First-principles data

alpha-Al2O3 (R-3c), Hg on Al's site, charge 0, spin 1/2, about C1 symmetry, nucleus: Hg with 6 O at 2.05 to 2.31 Å, part of the defect, 2.2 Å from the atom with the most spin by HSE06 hybrid DFT (remark: the isotropic part lacks core polarization) => ¹⁹⁹Hg isotropic hyperfine parameter a -1448 MHz, anisotropic ¹⁹⁹Hg hyperfine constant b (A∥ = a + 2b) 143 MHz